Computed values

formula; space group; case; method; remark; result
pristine InAs(110); -; "surface In atom (bonded to 3 As, and to F of the adsorbate; 0.4 Å below the adsorbate-free surface's top heavy atom) beside the adsorbed product of the step WF6 → WF5* + F*, surface concentration Γ = 0.64 nm⁻²"; HSE06 ΔSCF on r2SCAN+rVV10 geometries; "its lab check passed, but had no case like this; the product may have lower forms"; core-level In 3d5/2 binding-energy shift (relative to the substrate's own line) -0.03 eV
2H-MoTe2 (space group P63/mmc) with Nb replacing 2% of the Mo atoms (2.6×10²⁰ cm⁻³); -; bulk layered material, ordered neutral dopants, lattice constants fixed at pristine r2SCAN+rVV10 values, SOC neglected; r2SCAN on r2SCAN+rVV10 geometries; not checked against measurements; "shift of the valence band edge on doping (aligned at the host's cores) 0.028 eV; spectral weight kept by the valence band edge 97 %; share of the valence band edge on Nb 2.2 %; shift of the conduction band edge on doping (aligned at the host's cores) 0.013 eV; spectral weight kept by the conduction band edge 99 %; share of the conduction band edge on Nb 0.5 %"
molybdenum phosphide (MoP); P-6m2, no. 187; (11-20) surface, WC-type structure, 16.2 Å slab, cut between atomic planes 1.62 Å apart, with Mo and P outermost on both sides, reconstructed in a cell of 3.18 × 11.21 Å, on one of the slab's two faces, for the Mo atom 0.66 Å below the outermost atom; DFT-r2SCAN; "r2SCAN probably overstates the clean faces' magnetism; may depend on the slab's thickness"; "Bader charge 0.76 e; shortest Mo-P distance (the lower of its 2 distinct values) 2.329 Å; shortest Mo-P distance (the higher of its 2 distinct values) 2.33 Å"
α-cristobalite SiO2(101) surface with 4.9 single silanol groups per nm²; -; "band of the O-H stretch of weakly hydrogen-bonded OH bonded to Si (the lower in wavenumber of 2 such; one mode per cell) at the reacting site after the step Mg-O-H* + HfCl4 → Mg-O-HfCl3* + HCl (earlier: MgCp2 binds at O-H and loses Cp as CpH, then H2O replaces the grafted group's Cp with OH, releasing CpH), in-plane cell area of 1.6 nm²"; DFT-PBEsol; the product may have lower forms; mean length of the stretching bonds 0.983 Å
polar orthorhombic (Pca21) ZrO2 with Ti on 12.5% of the cation sites; -; (001) film at -2% biaxial strain, one quasi-random Zr28Ti4O64 cell; r2SCAN+rVV10; -; mean Bader charge of Zr 2.69 e
Zn2SnO4 (P4122) with a 6.25% W fraction on the Sn sublattice (7.7×10²⁰ cm⁻³); -; regularly spaced neutral dopants, constrained to the pristine r2SCAN cell, no SO coupling; TASK on r2SCAN geometries; "not checked against measurements; dopant states pin the Fermi level, so the carrier count is an estimate"; dopant scattering potential for electrons (rms matrix element times cell volume, between states 0.63 Å⁻¹ apart and 1.11 eV from the band edge) 73 eV Å³
SiHI2N(CH3)2 + HI → SiI3N(CH3)2 + H2 (gas-phase protonolysis); -; -; PBE0-D3(BJ)//ωB97X-D3(BJ); -; reaction enthalpy at 298 K -64.3 kJ/mol
a-In–Ga–Zn–O with cation ratio In:Ga:Zn = 5:1:6; -; "O atom (bonded to 3 In and 1 Zn; 3.87 Å from the defect) at interstitial H (charge +1; as a hydroxyl; nearest metals Zn at 2.4 Å, In at 2.5 Å, In at 2.6 Å, In at 2.7 Å and In at 3.0 Å)"; DFT-r2SCAN; "not checked against measurements; a learned potential made the glass; the structure isn't a minimum in HSE06; without the cell's charged background, about 0.2 eV higher per unit of positive charge; with the core hole its sign may differ"; "initial-state O 1s binding-energy shift (relative to its element's mean in the defect-free film) 0.13 eV; initial-state O 1s binding-energy shift (relative to the same atom without the defect) 0.11 eV"
m-ZrO2; -; complex formed by scandium replacing zirconium and fluorine replacing oxygen, charge +1, spin 1/2, on the O site with 3 Zr at a mean 2.09 Å, about C1 symmetry, nucleus: Zr with 7 O at 2.04 to 2.26 Å, 2.26 Å from the atom with the most spin; PBEsol on HSE06 geometries; the isotropic part lacks core polarization; axial ⁹¹Zr hyperfine coupling b (A∥ = a + 2b) 0.27 MHz
solid C4H10BCl3O (SMILES CC[O+](CC)[B-](Cl)(Cl)Cl); -; molecular crystal, space group Pbcn, 8 formula units per primitive cell; r2SCAN-D4//rev-vdW-DF2; the same calculation in rev-vdW-DF2 missed its lab check on differences between like compounds; "static sublimation energy (no vibrations) 89.3 kJ/mol; sublimation enthalpy at 298 K 84.5 kJ/mol; D4 dispersion part of the static sublimation energy 40.2 kJ/mol"
the reaction CHCHCCHCCH* + O* → CHCCHCCHC* + OH* on Rh(100); -; -; r2SCAN+rVV10//rev-vdW-DF2; the same calculation in rev-vdW-DF2 missed its lab check; activation barrier from the separately adsorbed reactants 1.27 eV
CoSi; P213; free-standing 1.75 nm thick (100) film, 32 atomic layers, both faces Co/Si-terminated and cut 0.87 Å above the next Co/Si layer, with 5.2 N atoms/nm² adsorbed in an ordered layer on the top face; DFT-r2SCAN; "not checked against measurements; magnetic here, unlike the bulk, perhaps spuriously"; adsorption energy per N atom (against ½ N2, negative if bound, without zero-point energy) -0.02 eV
pristine RuAl(110); -; "C atom (bonded to H and 2 C, and to Ru of the surface; one of 4 alike) of intact adsorbed MgCp2, surface concentration Γ = 1.00 nm⁻²"; r2SCAN+rVV10; "partly dissociated, with a bond stretched by over 18%; at best metastable, as a reacted form is lower"; "bond length C-H 1.11 Å; shortest bond length C-C 1.40 Å; longest bond length C-C 1.44 Å; bond length C-Ru (to the surface) 2.42 Å; height above the adsorbate-free surface's top heavy atom 2.4 Å"
reaction Al(N(CH3)2)2(dmap)* → Al(N(CH3)2)(dmap)* + N(CH3)2* on Al-terminated Ni2Al3(10-11); -; dmap: 1-dimethylamino-2-propoxide; r2SCAN+rVV10//rev-vdW-DF2; this method puts whole depositions too far uphill; reaction energy (each species adsorbed separately) -0.49 eV
V_Si near the interface of HfO2-capped SiO2 on Si0.75Ge0.25(001) strained to Si; -; 1.6 Å into the Si0.75Ge0.25 from interface 4, the lower (001) face of Si0.75Ge0.25 against SiO2, at a site bonded to 4 Si, Fermi level at the VBM of Si0.75Ge0.25, against Si; DFT-HSE06; "one site in one model; the defect moves or rebonds away from this site; not checked against measurements"; formation energy (charge +2) 3.09 eV
Ge interstitial in a-SiBCN with 8% H; -; q = +4, midgap Fermi level, mean over the most stable site in each supercell; HSE06 on r2SCAN geometries; "not checked against measurements; the glass is a bond-switching model; the guest binds to a flaw of the glass in some cells; charge or spin leaves the guest in some cells; the glass settled further in some cells; this method may prefer other sites"; solution energy (against a free Ge atom) 0.89 eV
amorphous In-Ga oxide (In:Ga = 1:2); -; "Ga atom (neighbours O at 1.81, 1.84, 1.86 and 1.90 Å; nearest metal In at 2.93 Å; 1.99 Å from the defect) at an O vacancy (charge +2; the missing O was bonded to 1 In and 2 Ga; nearest metals Ga at 1.7 Å, Ga at 2.0 Å, In at 2.5 Å, Ga at 3.0 Å and Ga at 3.0 Å)"; LAK ΔSCF on r2SCAN geometries; "not checked against measurements; a learned potential made the glass; without the cell's charged background, about 0.2 eV higher per unit of positive charge"; core-level Ga 2p binding-energy shift (relative to its element's mean in the defect-free film) 0.14 eV
SiH2I2(ads) → SiH2I(ads) + I(ads) on MoSi2(112) (tetragonal, Si termination, Mo precoverage 19.4 nm⁻²); -; in-plane cell area 1.24 nm²; rev-vdW-DF2; "this method missed its lab check on clean surfaces' barriers; the path may rise further; only an estimate, as no saddle converged; a reactant or product has no intact minimum; further bonds break past the saddle"; energy of the transition state relative to the gas-phase reactant -1.52 eV
amorphous Hf2Si2O5N2; -; reaction Si-O + NH3 → Si-NH2 + H-O of one molecule with one Si-O bond, lowest found in a search over such bonds; r2SCAN+rVV10; "barely checked against measurements; a learned potential made the glass; probably about 0.2 eV too low, to judge by coupled cluster on molecules; the search is unsure in glasses with a metal"; transition-state energy (relative to the free gas and the empty glass) 0.43 eV
the aqueous half-reaction [TeO2F2(OH)2]²⁻ + 2 H⁺ + 2 e⁻ ⇌ [TeO2F2]²⁻ + 2 H2O; -; -; LC-ωPBE-D3(BJ)/SMD//B3LYP-D4 with no outer waters; "the same calculation in ωB97M-V/SMD missed its lab check; the method's mean absolute error on like measurements is 0.44 V"; standard reduction potential vs SHE 1.05 V
hydroxyl-covered monoclinic HfO2(001) with a bridging OH density of 7.6 × 10¹⁴ cm⁻²; -; "C atom (in C3H8HfN; bonded to 3 H and C) of the adsorbed product of the step O-H* + (O)2Hf(NEtMe)2* → (O)3Hf(NEtMe)* + HNEtMe (earlier: Hf(NEtMe)4 binds at O-H and loses NEtMe as HNEtMe, then the grafted group loses NEtMe as HNEtMe to another O-H), surface concentration Γ = 0.95 nm⁻²"; PBEsol ΔSCF on r2SCAN+rVV10 geometries; "its lab check passed, but had no case like this; the product may have lower forms"; core-level C 1s binding energy (from the vacuum level of the adsorbate-free surface, calibrated to one measured line) 289.97 eV
gaseous FeCp(SiH3)(CO); -; name: carbonyl(cyclopentadienyl)(silyl)iron; G0W0@ωB97X-D3(BJ)//ωB97X-D3(BJ); not checked against measurements; "binding energy of occupied level 19 (counted from the highest, with levels of like energy grouped) 14.3 eV; binding energy of occupied level 20 (counted from the highest, with levels of like energy grouped) 14.3 eV; binding energy of occupied level 21 (counted from the highest, with levels of like energy grouped) 15.5 eV; binding energy of occupied level 22 (counted from the highest, with levels of like energy grouped) 15.5 eV; binding energy of occupied level 23 (counted from the highest, with levels of like energy grouped) 17.2 eV; binding energy of occupied level 24 (counted from the highest, with levels of like energy grouped) 17.9 eV"
fluorinated α-Al2O3 (0001) surface with an F coverage of 10.2 nm⁻²; -; reaction Al(dmae)3* → Al vacancy + Al(dmae)3(g) (dmae = 2-dimethylaminoethoxide) at a top Al atom (originally bonded to 3 F and 3 O), rebuilt surface structure, A_cell = 1.37 nm²; ωB97M-V//r2SCAN+rVV10; "not checked against measurements; the surface has many rebuilt forms, and lower ones may exist"; desorption energy of the etch product 7.75 eV
V_O defect in the interface region of a-La2O3 on a-HfO2; -; 3.2 Å from interface 1 in a-HfO2, coordinated by 4 Hf; DFT-HSE06; "one site in one model; the defect moves or rebonds away from this site"; "net spin moment (charge state +2) 0.00 μB; shortest distance across the vacancy, Hf-Hf (charge state +2) 3.39 Å"